First-principles data

Calculations on A15 triniobium aluminide with DFT (PBE) yield a unit cell dimension a of 5.191 Å, a ρ of 7.258 g/cm^3, an average nearest-neighbor distance of 2.672 Å and a mean bond length at the Al site for 12-fold coordination of 2.902 Å. In experiments on it, a = 5.186 Å (Cr3Si type, annealed) and the density is 7.3 g/cm³ (A15).

With DFT (LDA), we obtain for selenium-site tellurium (TeSe) (next to 3 Nb) in MoNbSe4 (P-6m2) (1 in 16) (remark: doubtful: it includes the strain energy of another functional's geometry) a ΔE_sub of 0.79 eV.

With DFT (r2SCAN), we obtain for a film, in (110) orientation, of PbAuY (about 10 Å thick) (remark: doubtful) a workfunction of 3.71 eV.

With DFT (PBEsol), we obtain for a neutral titanium vacancy defect (VTi) in L21-AlNi2Ti (32-atom cell, from the pure elements) an E_f of 2.87 eV.